Computed values

Compound; System; Theory; Remark; Result
freestanding (001)-oriented ZrO2 thin film 6 cation layers thick, cut from the ferroelectric orthorhombic Pca2_1 phase; polar axis along c, uptake of 3 H2O per face per 27 Å² cell, face polarity as cut; one-shot HSE06 on r2SCAN+rVV10 orbitals and geometries; "not checked against measurements; the film left that phase as it relaxed, and what it became depends on the search; some molecules are loosely bound and turn easily; sensitive to the arrangement of H; the k-mesh can miss a band edge"; "ionization energy (IE) of the surface toward which the polarization points 6.80 eV; ionisation energy I of the surface with negative bound charge 5.96 eV; electron affinity of the positive polar surface 1.55 eV; electron affinity χ of the negatively poled surface 0.71 eV; theoretical energy band gap (counting any surface states) 5.25 eV"
free-standing (112)-oriented anatase TiO2 film (I41/amd, 6 cation layers thick); after adsorption of 1 HF per 29 Å² on each of the two surfaces; one-shot HSE06 on r2SCAN+rVV10 orbitals and geometries; "not checked against measurements; sensitive to the arrangement of H; the k-mesh can miss a band edge"; mean ionization potential (IP) of the top and bottom surfaces 8.96 eV